Calculated properties

Compound; Symmetry; Method; Remark; Formation energy per atom [eV atom⁻¹]
Mg3CuO4; Pm-3m, cubic; PBEsol+D3; doubtful: it includes the strain energy of another functional's geometry; -2.3
CaMgAu5; I-4m2, tetragonal; rVV10; doubtful: it includes the strain energy of another functional's geometry; -0.5
Hf3Au2Al; Fd-3m, cubic; r2SCAN; -; -0.5
Mo3PtS4Te4; R3m, rhombohedral; PBEsol; -; -0.5